DFT results

crystal & case & method & remark & result \\
\hline
Mg substituting for In, with H added, near the a-Al2O3/a-In3GaZn2O8 interface & 2.4 Å into the amorphous In3GaZn2O8 from interface 1 & TASK & one site in one model; one charge is only metastable; the glass itself may hold the carrier; involves a charge at which the stack's own anions bond to each other; the same calculation in HSE06 missed its lab check & transition level above valence band of amorphous In3GaZn2O8 (+2/0) -0.24 eV \\
interstitial O atom in the vicinity of the a-HfO2/a-In3GaZn2O8 interface & 1.0 Å into the amorphous HfO2 from interface 1, bonded to 1 In + 2 O at charge +2, bonded to 1 Hf + 1 In + 1 Zn at charge -2 & r²SCAN & one site in one model; the same calculation in HSE06 missed its lab check & transition level above valence band of amorphous In3GaZn2O8 (0/-2) 0.63 eV \\